DFT results

1. gas-phase ligand exchange between SiCl4 and AlI3 to form SiCl3I and AlClI2: CCSD(T)//ωB97X-D3(BJ) (remark: not checked against measurements) reaction enthalpy at 298 K 10.2 kJ/mol
2. amorphous ternary oxide containing indium and zinc in a mole ratio of 1 to 2, O atom (bonded to 4 In; 3.14 Å from the defect) at an O vacancy holding one H (charge +1; as H on metal; the missing O was bonded to 3 In and 1 Zn; nearest metals Zn at 2.1 Å, In at 2.1 Å, In at 2.6 Å, In at 3.1 Å and In at 3.2 Å): r2SCAN (remark: such values missed their lab check; a learned potential made the glass) quadrupole coupling C_Q of ¹⁷O 4.38 MHz, field-gradient asymmetry η 0.45